| formula | symmetry | case | theory | remark | result |
|---|---|---|---|---|---|
| NiCo3Ti2SiGe3 | P1 | uniaxial [100] strain of +2%, laterally clamped | MACE-MPA-0 (machine-learned potential) | - | E(ε) − E(0) 4.873 meV per atom; uniaxial stress (+ tensile, − compressive) 5.365 GPa |
| C2N2 | Pbca | biaxially strained by +2% in the (001) plane, cell otherwise fixed | rev-vdW-DF2 | - | E(ε) − E(0) -0.199 meV per atom; mean in-plane stress σ_∥ (positive = tensile) 0.323 GPa |
| Al2Cu4NbTi | P4/mmm | biaxial ε_∥ = -1%, (001) plane | PET-OMat-S (machine-learned potential) | - | E(ε) − E(0) 0.988 meV per atom; mean in-plane stress σ_∥ (positive = tensile) -1.103 GPa |
| Mg6Si2NF | Fm-3m | biaxial ε_∥ = +0.8%, (111) plane | TPSS | - | E(ε) − E(0) 0.849 meV per atom; mean in-plane stress σ_∥ (positive = tensile) 1.161 GPa |
| PtCdLa2O6 | R-3 | uniaxial strain ∥ [1-100]: +1.2% | DFT (r2SCAN) | - | E(ε) − E(0) 0.675 meV per atom; uniaxial stress (+ tensile, − compressive) 1.422 GPa |
| AlCuF6 | P-3 | biaxially strained by -2.4% in the (0001) plane, cell otherwise fixed | MACE-MPA-0+D3(BJ) (machine-learned potential) | - | E(ε) − E(0) 3.191 meV per atom; mean in-plane stress σ_∥ (positive = tensile) -1.940 GPa |
| TlCu2InCl6 | R-3 | -2.25% uniaxial strain along [11-20] | PET-OMat-S (machine-learned potential) | - | E(ε) − E(0) 0.591 meV per atom; uniaxial stress (+ tensile, − compressive) -0.359 GPa |
| ordered KInS1.5Te0.5 | C2 | biaxially strained by +2% in the (010) plane, cell otherwise fixed | PET-OMat-S (machine-learned potential) | - | E(ε) − E(0) 3.990 meV per atom; mean in-plane stress σ_∥ (positive = tensile) 0.901 GPa |
| NiFe2 | P-3m1 | biaxially strained by -3% in the (11-20) plane, cell otherwise fixed | EAM (force field) | - | E(ε) − E(0) 27.75 meV per atom; mean in-plane stress σ_∥ (positive = tensile) -14.75 GPa |
| HRhS2 | Pmn21 | +1.6% biaxial strain in the (010) plane | rev-vdW-DF2 | - | E(ε) − E(0) 4.209 meV per atom; mean in-plane stress σ_∥ (positive = tensile) 2.629 GPa |
| cadmium dolomite (Mg0.5Cd0.5CO3) | - | uniaxial strain ∥ [11-20]: -3% | MACE-MPA-0 (machine-learned potential) | - | E(ε) − E(0) 4.554 meV per atom; uniaxial stress (+ tensile, − compressive) -4.490 GPa |
| CuIr3Zr2Si4 | P-4m2 | biaxial ε_∥ = +3%, (001) plane | DFT (r2SCAN) | doubtful | E(ε) − E(0) 9.414 meV per atom |
| Bi3SbSeTe5 | Pm | biaxial ε_∥ = -0.5%, (001) plane | rev-vdW-DF2 | - | E(ε) − E(0) 0.334 meV per atom; mean in-plane stress σ_∥ (positive = tensile) -0.319 GPa |
| Zn6MgSe5Te2 | R3m | biaxial ε_∥ = +0.8%, (0001) plane | PET-OMAD-S (machine-learned potential) | - | E(ε) − E(0) 1.024 meV per atom; mean in-plane stress σ_∥ (positive = tensile) 0.830 GPa |
| ordered Ga0.875Al0.125Te0.25Se0.75 | P3m1 | uniaxial [1-100] strain of +2%, laterally clamped | PET-MAD-S 1.6+D3(BJ) (machine-learned potential) | - | E(ε) − E(0) 2.846 meV per atom; uniaxial stress (+ tensile, − compressive) 1.738 GPa |
| ordered Sn0.5Ge0.5Bi2Te4 | Cm | uniaxial [010] strain of +3%, laterally clamped | vdW-DF-C09 | - | E(ε) − E(0) 6.745 meV per atom; uniaxial stress (+ tensile, − compressive) 2.164 GPa |
| GaCuBeSe3 | Cc | biaxial ε_∥ = -1%, (001) plane | MACE-MPA-0 (machine-learned potential) | - | E(ε) − E(0) 1.786 meV per atom; mean in-plane stress σ_∥ (positive = tensile) -1.391 GPa |
| ZnAg2SiSe2Te2 | C2 | uniaxial strain ∥ [100]: -1% | DFT-PBEsol | - | E(ε) − E(0) 0.357 meV per atom; uniaxial stress (+ tensile, − compressive) -0.388 GPa |
| Sn3Pb3Se4Te2 | C2/m | under +6.75% shear between [010] and [001] | PET-OMAD-S (machine-learned potential) | - | E(ε) − E(0) 4.136 meV per atom; stress in shear 0.692 GPa |
| wurtzite CdSe | - | under +6.75% shear between [11-20] and [0001] | CHGNet 0.3.0 (machine-learned potential) | - | E(ε) − E(0) 2.648 meV per atom; stress in shear 0.334 GPa |
| Sr3Ga2As4 | C2/c | +1.6% biaxial strain in the (100) plane | PET-OMAD-S+D3(BJ) (machine-learned potential) | - | E(ε) − E(0) 3.951 meV per atom; mean in-plane stress σ_∥ (positive = tensile) 1.509 GPa |
| Ni3Co5 | Cmmm | uniaxial strain ∥ [100]: +1.5% | PET-OMat-S (machine-learned potential) | - | E(ε) − E(0) 1.018 meV per atom; uniaxial stress (+ tensile, − compressive) 2.069 GPa |
| Ge7Si | P-4m2 | +1% uniaxial strain along [100] | DFT (LDA) | - | E(ε) − E(0) 0.899 meV per atom; uniaxial stress (+ tensile, − compressive) 1.295 GPa |
| ScInS2 | P63/mmc | -0.5% biaxial strain in the (10-10) plane | DFT-PBEsol | - | E(ε) − E(0) 0.538 meV per atom; mean in-plane stress σ_∥ (positive = tensile) -0.611 GPa |